Within r2SCAN+rVV10, CuTl₃BrCl₄ (C2/c, No. 15) is found to have a volume of 27.2 Å³/atom.
Within r2SCAN+rVV10, Sn₂Cs₃Cl₇ (Fmm2, No. 42) is found to have a volume of 35.6 Å³/atom.
IrVSi (F4̄3m, No. 216) was studied in DFT (r2SCAN), where its volume equals 15.5 Å³/atom.
Within DFT (r2SCAN), Be₂Pt₃Sr (P6/mmm, No. 191) is found to have a volume of 15.6 Å³/atom.